tetragonal TiNbN2 [P4/mmm, no. 123], in the unit cell of HfNbN2 | rVV10 | average DOS within approximately ±0.2 eV of the Fermi level 0.577 states/eV per atom | average electron speed at the Fermi level 6.533 10⁵ m/s
hexagonal Ti3Co3Si2Ge [P-6, no. 174], +2% isotropic strain within the (0001) plane | MS2 | average DOS within approximately ±0.2 eV of the Fermi level 0.533 states/eV per atom | DOS spin polarization near EF -20.90 % | maximum local spin moment 0.956 μ_B
monoclinic SnSi6C3 [Cm, no. 8] | r2SCAN | average DOS within approximately ±0.2 eV of the Fermi level 0.194 states/eV per atom
B2 AgZn | r2SCAN+D3(BJ) | average DOS within approximately ±0.2 eV of the Fermi level 0.230 states/eV per atom | average electron speed at the Fermi level 14.79 10⁵ m/s
orthorhombic WSi [Cmmm, no. 65] | LAK | average DOS within approximately ±0.2 eV of the Fermi level 0.522 states/eV per atom | average electron speed at the Fermi level 8.637 10⁵ m/s
ReCl6 [R-3], -3% uniaxial strain along [0001] | LDA | average DOS within approximately ±0.2 eV of the Fermi level 0.725 states/eV per atom | maximum local spin moment 0.000 μ_B
A15 Mo3Ga | LDA (VWN) | average DOS within approximately ±0.2 eV of the Fermi level 0.459 states/eV per atom
rhombohedral AlBNSb [R3m, no. 160] | PBEsol | average DOS within approximately ±0.2 eV of the Fermi level 0.169 states/eV per atom